Computed values

Calculations on the reaction Si2Cl6(g) → Si2Cl5* + Cl* (dissociative adsorption; the two halves go to the two atoms of one dimer) at whichever two nearby dimer atoms give the lowest path (bare Si and bare Si) on bare silicon (001) wafer surface, 2×1 reconstructed (2.36 nm² slab cell) with rev-vdW-DF2//r2SCAN+rVV10 (remark: not checked against measurements) yield an energy of adsorption before reaction, with negative values for bound states of -0.62 eV, a ΔE_rxn from the separated reactants to the product of -2.46 eV and a reaction energy at the most stable site found, from separated reactants to product of -2.62 eV.

With r2SCAN+rVV10, we obtain for the reaction O-ZrCl3* + H2O → O-ZrCl2(OH)* + HCl (co-reactant's ligand exchange; following O-H* + ZrCl4 → O-ZrCl3* + HCl; the grafted Zr is bonded to one O and one OH of the surface) on low-cristobalite SiO2(101) with 4.9 single silanol groups per square nanometre (1.63 nm² slab cell) (remark: not checked against measurements) an energy of adsorption before reaction, with negative values for bound states of -1.02 eV, a reaction energy from separated reactants to separated products of 0.30 eV, an energy of reaction from isolated reactants to adsorbed products, before any product desorbs of -0.01 eV and an E_des (product) of 0.31 eV.

Calculations on the etch step (*Ge)(*GeCl)(*Si)SiCl + HCl(g) → (*Ge)(*Si)SiCl2 + *GeHCl (HCl breaking the Si-Ge dimer bond) on Si0.5Ge0.5(100)-(2×1) surface, each dimer atom capped by one Cl (lateral cell area of 1.22 nm²) with RPBE//r2SCAN+rVV10 (remark: not checked against measurements; one random arrangement of the alloy) yield an energy of adsorption before the reaction step (negative if bound) of 0.05 eV and a ΔE from the separated reactants to the product of 0.79 eV.